Simulation summary

cubic MnFe (space group #221), Fe(Mn)^{0} defect, supercell of 32 atoms, under iron-rich conditions by DFT (LDA) → defect formation enthalpy ΔHf 0.05 eV